{"compound": "a-HfO2 with F coverage of 6.7 nm⁻²", "system": "surface Hf atom (bonded to 3 O and 3 F, and to O of the adsorbate; 2.7 Å below the adsorbate-free surface's top heavy atom) beside intact adsorbed Mo(CO)6, adsorbed at an areal density of 0.84/nm²", "method": "r2SCAN ΔSCF on r2SCAN+rVV10 geometries", "remark": "its lab check passed, but had no case like this; one small patch, and a learned potential made the glass; the surface is metastable, as it has a lower form; less sure for a transition metal in a compound", "XPS chemical shift of Hf 4f7/2 from the substrate component [eV]": 0.81, "initial-state contribution to the Hf 4f7/2 core-level shift relative to the substrate peak [eV]": 0.68, "final-state contribution to the Hf 4f7/2 core-level shift relative to the substrate peak [eV]": 0.13}